Computed values

Compound, Symmetry, System, Functional, Remark, S-wave velocity of the polycrystalline material [km s⁻¹], Debye temperature Θ_D from the average sound velocity [K]
NiSc, Cmcm, -, DFT-PBEsol, -, 2.483, 330.8
Co2 Cu1 Pt1 Ti2 W2, Fmmm, -, SevenNet-l3i5 (machine-learned potential), doubtful: it relaxed to a cell whose proportions differ from the given one's by over 8%, 2.321, 324.2
F6 K2 Mg1 Zn1, Fm3̄m, -, DFT-PBEsol, -, 3.359, 473.9
Bi1 Br1 Ca4 S1 Te1, I4̄m2, -, MACE-MPA-0 (machine-learned potential), -, 2.327, 246.3
Li1 Na1 Nb2 O4, P3̄m1, 1/1 SL, DFT-PBEsol, -, 4.329, 660.2
Al4 As1 P3, P3m1, -, DFT (LDA), -, 3.985, 482.2
Ba4 Ge1 Mn4 Sn3, I4mm, -, DFT (r2SCAN), not the ground state, 2.019, 212.7
Lu1 O8 Ta2 Y1, P2, -, hybrid DFT (HSE06), -, 2.820, 406.2
Sr2Sc2O5, C2/m, -, DFT-PBEsol, -, 3.173, 431.9
Sc2AsPSe6Te2, P1, -, DFT-PBEsol, -, 1.703, 186.7
Sr2Pb2Ge2Sb3As, Cm, -, DFT-PBEsol, -, 1.912, 204.8
O4 Sc1 Ta1, Pnc2, -, DFT-PBEsol, -, 3.275, 483.0
Se1 Te2 Zn3, Pmm2, -, DFT-PBEsol, -, 2.121, 238.1
Cu2 Hg1 In2 S4 Se1, Cm, -, PET-OMAD-S (machine-learned potential), -, 1.900, 226.4
Al1 Be1 Ga1 Se1 Te3, P1, -, PET-OMAD-S (machine-learned potential), -, 2.220, 245.8
Al1 In3 N1 P1 Sb2, Pm, -, DFT-PBEsol, -, 2.141, 245.4
Br4 Cl2 Cs5 Rb1, C2/m, -, HSE12, -, 1.313, 121.4
CuAgZnSiTe4, I-4, -, PET-OMat-S (machine-learned potential), -, 1.878, 203.7
Au6 Bi1 Sb3 Sn2, Amm2, -, MACE-MPA-0 (machine-learned potential), -, 1.016, 118.2
Br3 Cl1 K1 Na2 Tl1, Pm, -, PET-OMat-S+D3(BJ) (machine-learned potential), -, 1.597, 171.5
K4Se3S, P3m1, -, PET-OMAD-S (machine-learned potential), -, 1.815, 189.6
Ti2MoZr6N3, C2/m, -, PET-OMat-S (machine-learned potential), -, 2.940, 382.2
Ag3 Al2 Ga1 Se6, C2, -, SevenNet-0 (machine-learned potential), -, 1.695, 193.1
Ga1 Na1 S1 Te1, Cc, -, DFT (r2SCAN), -, 1.783, 196.5